{"formula": "Hf2Si (dihafnium silicide)", "sg": "I4/mcm", "case": "Mg substituting for Si, 1 out of 8", "xc": "hybrid DFT (HSE06)", "density of states within about 0.4 eV of the Fermi level [states/eV per atom]": 0.396}
{"formula": "In2Pt5Rh", "sg": "Pbam", "case": "neutral antisite Rh on the In sublattice, 32-atom simulation cell", "xc": "hybrid DFT (HSE06)", "density of states within about 0.4 eV of the Fermi level [states/eV per atom]": 0.673}
{"formula": "MoGeSi", "sg": "Fmm2", "xc": "hybrid DFT (HSE06)", "density of states within about 0.4 eV of the Fermi level [states/eV per atom]": 0.076}
{"formula": "Heusler MnCo2Si", "sg": "Fm-3m", "xc": "MS1", "density of states within about 0.4 eV of the Fermi level [states/eV per atom]": 0.300, "spin polarisation near the Fermi level [%]": 99.06, "largest spin moment on one atom [μB]": 3.037, "measured": "ordered moment = 3.57 μB (Heusler, for Mn)"}